DFT results

Crystal & Symmetry & Functional & Result \\
\hline
Mg$_{3}$Rb$_{2}$Te$_{4}$ & #21 & r²SCAN+rVV10 & volume 35 Å³ per atom \\
Sc3Au3Sb4 & I-43d & r²SCAN, at 300 K with vibrations & volume at 300 K with vibrations by r2SCAN 22.67 Å³ per atom \\